First-principles data

C4MoTi4W (space group Pm, No. 6)
functional: PET-MAD-S 1.6 (machine-learned potential)
average volume per atom: 11.6 Å3/atom

K2P2Pt (space group Cmcm, No. 63)
functional: HSE06
calculated band gap E_g: 1.54 eV

ordered Sn0.2Ge0.8 (space group R3m, No. 160), -0.8% uniaxial strain along [0001]
functional: HSE06
average volume per atom: 25.2 Å3/atom

Au3F2H4Na3 (space group Cm, No. 8)
functional: r2SCAN
electron effective mass m*: 0.41 m_e